{"compound": "bare (110) face of tungsten", "system": "TaCl5 adsorbed on a full inhibitor layer of butanethiol (bound by BuSH → C4H9S* + ½ H2; 6.1 per nm²), slab cell with a surface area of 1.48 nm²", "method": "transition-state theory on rev-vdW-DF2//r2SCAN+rVV10", "remark": "not checked against measurements; with estimated vibrations", "log10 of the rate coefficient for molecular desorption in s⁻¹ at 250 °C": 12.2}
{"compound": "amorphous HfO2 with 6.7×10¹⁴ OH/cm²", "system": "reaction O-H* + Hf(NMe2)4 → O-Hf(NMe2)3* + HNMe2 (Hf(NMe2)4 = tetrakis(dimethylamido)hafnium) at a full inhibitor layer of (dimethylamino)dimethyl(3,3,3-trifluoropropyl)silane (bound by SiMe2(C2H4CF3)(NMe2) + H* → SiC5H10F3* + C2H7N; 1.7 per nm²), surface cell area 1.19 nm², p = 10 Pa", "method": "transition-state theory on HSE06-D3(BJ)//r2SCAN+rVV10", "remark": "not checked against measurements; a surface atom is drawn up, over an unknown barrier; from a constrained structure, not a true saddle; one patch of a glass that a learned potential made; the top may be a constrained point on the way into the layer; with estimated vibrations", "log₁₀ of the net reaction rate per surface site (s⁻¹) at 150 °C, side reactions ignored": -10.7, "log₁₀ of the net reaction rate per surface site (s⁻¹) at 250 °C, side reactions ignored": -9.8, "log₁₀ of the net reaction rate per surface site (s⁻¹) at 350 °C, side reactions ignored": -9.2}
{"compound": "bare TiN(100)", "system": "reaction [C2H6N]* + Mo(CO)6 → [C2H6N]Mo(CO)5* + CO at a full inhibitor layer of bis(dimethylamino)dimethylsilane (bound by SiMe2(NMe2)2 → SiC4H12N* + C2H6N*; 1.1 per nm²), 1.78 nm² cell, gas at 10 Pa", "method": "transition-state theory on rev-vdW-DF2//r2SCAN+rVV10", "remark": "not checked against measurements; an unconfirmed saddle; with estimated vibrations", "log10 k_fwd (k_fwd in s⁻¹, adsorbed reactant) at 250 °C": -7.6}
{"compound": "amorphous SiO2 with 4.1×10¹⁴ OH/cm²", "system": "reaction O-H* + Ru(EtCp)2 → O-Ru(EtCp)* + EtCpH (Ru(EtCp)2 = bis(ethylcyclopentadienyl)ruthenium) at a full inhibitor layer of (tert-butyl)(dimethylamino)dimethylsilane (bound by SiMe2(tBu)(NMe2) + H* → SiC6H15* + C2H7N; 2.1 per nm²), surface cell area 1.45 nm², p = 10 Pa", "method": "transition-state theory on ωB97M-V//r2SCAN+rVV10", "remark": "not checked against measurements; an unconfirmed saddle; one patch of a glass that a learned potential made; the separated products may be too high; the slab has a lower form; with estimated vibrations", "log₁₀ of the net reaction rate per surface site (s⁻¹) at 150 °C, side reactions ignored": -23.2, "log₁₀ of the net reaction rate per surface site (s⁻¹) at 250 °C, side reactions ignored": -19.4, "log₁₀ of the net reaction rate per surface site (s⁻¹) at 350 °C, side reactions ignored": -16.8}
{"compound": "bare (0001) face of ruthenium", "system": "reaction RuO4 → RuO4* (between the inhibitors) at a full inhibitor layer of butanoic acid (bound by nPrCOOH → C4H7O2* + ½ H2; 6.3 per nm²), surface cell area 1.57 nm², p = 10 Pa", "method": "transition-state theory on rev-vdW-DF2//r2SCAN+rVV10", "remark": "not checked against measurements; from a constrained structure, not a true saddle; the adsorbed precursor is ionized, so this holds only at about one per cell; the inhibitors move aside, over an unknown barrier; the top may be a constrained point on the way into the layer; with estimated vibrations", "log₁₀ of the net reaction rate per surface site (s⁻¹) at 150 °C, side reactions ignored": -23.7, "log₁₀ of the net reaction rate per surface site (s⁻¹) at 250 °C, side reactions ignored": -19.1, "log₁₀ of the net reaction rate per surface site (s⁻¹) at 350 °C, side reactions ignored": -15.9}
{"compound": "Si(110), with one H on each top Si atom", "system": "reaction Si-H* + MoCl5 → Si-MoCl4* + HCl, 1.25 nm² cell", "method": "r2SCAN+rVV10", "product-state length of the newly formed Mo–Si bond [Å]": 2.70}
{"compound": "bare Cu(111)", "system": "bis(ethylcyclopentadienyl)ruthenium adsorbed on a full inhibitor layer of butanoic acid (bound by nPrCOOH → C4H7O2* + ½ H2; 6.1 per nm²), less one molecule per cell,, 1.48 nm² cell", "method": "optB88-vdW//r2SCAN+rVV10", "remark": "not checked against measurements; the inhibitors move aside, over an unknown barrier", "molecular E_ads, negative for exothermic adsorption [eV]": -0.75}